DFT results

clean β-Si3N4(0001) surface, C atom (bonded to 3 H and Si; C-Si 1.85 Å; one of 5 alike) of intact adsorbed SiMe3(NHSiMe3), coverage 0.67 × 10¹⁴ cm⁻² | PBEsol ΔSCF on r2SCAN+rVV10 geometries (remark: its lab check passed, but had no case like this; the surface is metastable, as it has a lower form; at best metastable, as a reacted form is lower) | C 1s binding energy (referenced to the vacuum level of the adsorbate-free surface, calibrated to one measured line): 290.26 eV
hydroxylated (1-102) surface of α-Al2O3 with OH coverages of 4.1 nm⁻² (terminal) and 4.1 nm⁻² (bridging), C atom (in C5H7O2; bonded to H and 2 C) of reacted acetylacetone (enol) (split into C5H7O2 (on Al) and H (on O)), coverage 0.82 × 10¹⁴ cm⁻² | r2SCAN ΔSCF on r2SCAN+rVV10 geometries (remark: other products may be lower) | C 1s binding energy (referenced to the vacuum level of the adsorbate-free surface, calibrated to one measured line): 289.57 eV
non-crystalline HfO2 carrying 6.7 fluorine atoms per nm² of surface, C atom (bonded to 3 H and N; one of 4 alike) of intact adsorbed SiMe2(NMe2)2, coverage 0.84 × 10¹⁴ cm⁻² | HSE06 ΔSCF on r2SCAN+rVV10 geometries (remark: its lab check passed, but had no case like this; one small patch, and a learned potential made the glass; the surface is metastable, as it has a lower form) | C 1s binding energy (referenced to the vacuum level of the adsorbate-free surface, calibrated to one measured line): 291.77 eV
α-cristobalite SiO2(101) with 4.9 single silanols per nm², C atom (bonded to 3 H and O; one of 5 alike) of intact adsorbed Ta(OMe)5, coverage 0.61 per nm² | HSE06 ΔSCF on r2SCAN+rVV10 geometries (remark: its lab check passed, but had no case like this) | C 1s binding energy (referenced to the vacuum level of the adsorbate-free surface, calibrated to one measured line): 291.61 eV
OH-terminated anatase TiO2(001) (4.7 terminal OH nm⁻²), C atom (bonded to 3 H and Si; one of 2 alike) of intact adsorbed SiMe2(NMe2)2, coverage 0.78 × 10¹⁴ cm⁻² | HSE06 ΔSCF on r2SCAN+rVV10 geometries (remark: its lab check passed, but had no case like this; the real surface's full reconstruction is left out; at best metastable, as a reacted form is lower) | C 1s binding energy (referenced to the vacuum level of the adsorbate-free surface, calibrated to one measured line): 289.25 eV
clean Mo(110), C atom (in C2H6Al; bonded to 3 H and Al, and to Mo of the surface) of the adsorbed product of the step AlHMe2 → AlMe2* + H*, coverage 0.89 × 10¹⁴ cm⁻² | r2SCAN ΔSCF on r2SCAN+rVV10 geometries (remark: its lab check passed, but had no case like this; the product may have lower forms) | C 1s core-level binding energy relative to EF (calibrated against one experimental peak): 283.36 eV
F-terminated Si(100)-(2×1) (one F per dimer atom), C atom (in C2H6N; bonded to 3 H and N; one of 2 alike) of reacted ZrCp(NMe2)3 (split into C9H17FN2Zr (with F from the slab, on F) and C2H6N (on Si)), coverage 0.85 × 10¹⁴ cm⁻² | HSE06 ΔSCF on r2SCAN+rVV10 geometries (remark: its lab check passed, but had no case like this; other products may be lower) | C 1s binding energy (referenced to the vacuum level of the adsorbate-free surface, calibrated to one measured line): 291.03 eV